Formula  Symmetry  System  Method  Result
MoMnKCl6  Pmc21  -  r2SCAN+U+rVV10  mass density 2.69 g/cm³; energy relative to competing phases 79 meV per atom
Al4OsLaSi2  P4/mmm  -  DFT-PBE  mass density 5.51 g/cm³; cohesive energy 4.92 eV/atom; density of states at the Fermi energy 0.37 per eV per atom
Li2CsAsS4  I-42m  -  r2SCAN+rVV10  mass density 2.93 g/cm³; energy relative to competing phases 45 meV per atom; cohesive energy 3.38 eV/atom
Li2CdSi  Pmma  -  DFT-r2SCAN  mass density 4.00 g/cm³; cohesive energy 2.41 eV/atom; density of states at the Fermi energy 0.15 per eV per atom
Ti2OsIr  Fm-3m  no spin  DFT-r2SCAN  mass density 13.51 g/cm³; cohesive energy 6.98 eV/atom; density of states at the Fermi energy 0.87 per eV per atom
BeNaH3  P212121  -  DFT-r2SCAN  mass density 1.15 g/cm³; energy relative to competing phases -20 meV per atom; cohesive energy 2.64 eV/atom
BiRhPo  P213  -  r2SCAN+rVV10  mass density 11.72 g/cm³; energy relative to competing phases -27 meV per atom; cohesive energy 3.88 eV/atom; density of states at the Fermi energy 0.08 per eV per atom
Ni2CuO3  C2/m  -  r2SCAN+U  mass density 6.70 g/cm³; energy relative to competing phases 27 meV per atom